| Formula | Space group | System | Functional | Remark | Conduction band minimum below the vacuum level [eV] |
|---|---|---|---|---|---|
| FrLiMgTe₂ | No. 119 | (100)-oriented surface, slab thickness = 11.5 Å | PBEsol | doubtful: the cells may differ in a second way, such as a distortion that only some of them made, so their differences needn't come from the stated change | 2.93 |
| elemental phosphorus (P) | No. 164 | atomically thin sheet, 2 ML | r2SCAN+D3(BJ) | - | 4.46 |
| CsRbOsO4 | I-4 | (100) surface, 13.2 Å film | HSE06 | - | 2.49 |
| TlInF₃ | No. 12 | (110)-oriented surface, slab thickness = 12.5 Å | PBEsol | - | 3.57 |
| K₂CdSbH | No. 11 | (010)-oriented surface, slab thickness = 7.2 Å | HSE06 | - | 1.81 |
| In₂S₂Se | No. 166 | atomically thin sheet, layer number N = 1 | PBEsol | - | 5.81 |
| KNa₂CrO₄ | No. 121 | (100)-oriented surface, slab thickness = 5.7 Å | HISS | - | 2.61 |
| CaPtH₄ | No. 71 | (100)-oriented surface, slab thickness = 3.9 Å | TM | - | 3.26 |